First-principles data

rSCAN gives YScCuAg [F$\bar{4}$3m] a volume of 20.5 Å³ per atom.
hybrid DFT (HSE06) predicts that Nb$_2$PdSi$_2$ [Immm] has a bulk modulus of 212 GPa.
MACE-MPA-0 (machine-learned potential) predicts that Mo$_2$W$_7$ [P$\bar{3}$m1] (remark: without LO-TO splitting) has a highest zone-center phonon frequency of 225 cm⁻¹.
hybrid DFT (HSE06) predicts that ZnAl$_2$SeTe$_3$ [P1] has a formation energy of -0.69 eV per atom.
DFT (PBEsol) gives TiSi5C6 [P3m1] an elastic Debye temperature of 847.5 K.
hybrid DFT (HSE06) gives Ca$_2$Au$_2$PSb [P3m1] (under 2 GPa pressure) a lowest optical phonon at the zone centre (negative if imaginary) of 52.79 cm⁻¹.
RPA@r2SCAN predicts that KP$_3$ [I4/mcm] (remark: doubtful: it includes the strain energy of another functional's geometry) has a formation energy of 0.07 eV per atom.
r2SCAN+rVV10 predicts that Cu$_3$In$_2$AlO$_6$ [C2/m] has a calculated band gap of 1.06 eV.
HSE12 gives MnFeAuC [P2/m] a density of states within about 0.4 eV of the Fermi level of 0.303 states/eV per atom, a spin polarisation near the Fermi level of 3.06 % and a largest spin moment on one atom of 3.822 μB.
DFT (PBEsol) predicts that CaPbTi$_2$O$_6$ [Pmm2] has a volume of 12.7 Å³ per atom.
DFT (r2SCAN) gives Li$_2$H$_6$SO$_3$ [Amm2] (remark: doubtful: it includes the strain energy of another functional's geometry) a formation energy of -1.14 eV per atom.
PET-OMat-S (machine-learned potential) gives CsRbIn2I4 [C2] a bulk modulus of 7 GPa.